Computed values

## TaC (Fm$\bar{3}$m)
DFT (r2SCAN) results
remark: not checked against measurements
bulk ballistic conductance per area at 300 K (along [111]): 1.14 ×10¹⁵ S/m²

## Pd$_{2}$Al$_{3}$ (P$\bar{3}$m1)
RPBE on rescaled r2SCAN geometries results
remark: not checked against measurements
bulk ballistic conductance per area at 300 K (along [10-10]): 0.560 ×10¹⁵ S/m²

## Ru$_{2}$Al$_{3}$ (I4/mmm)
PBEsol + non-self-consistent spin-orbit coupling on rescaled r2SCAN geometries results
remark: not checked against measurements
bulk ballistic conductance per area at 300 K (along [100]): 0.491 ×10¹⁵ S/m²

## Nb$_{3}$Al (Pm$\bar{3}$n)
DFT (r2SCAN) results
remark: not checked against measurements
bulk ballistic conductance per area at 300 K (along [1-21]): 1.01 ×10¹⁵ S/m²

## Al$_{2}$Sc (Fd$\bar{3}$m)
DFT (r2SCAN) results
remark: not checked against measurements
bulk ballistic conductance per area at 300 K (along [001]): 0.534 ×10¹⁵ S/m²

## Al$_{3}$Ir (P6$_{3}$/mmc)
DFT (r2SCAN) results
remark: not checked against measurements
bulk ballistic conductance per area at 300 K (along [1-100]): 0.234 ×10¹⁵ S/m²

## W$_{2}$N (I4$_{1}$/amd)
DFT (r2SCAN) results
remark: not checked against measurements
bulk ballistic conductance per area at 300 K (along [1-1-1]): 0.817 ×10¹⁵ S/m²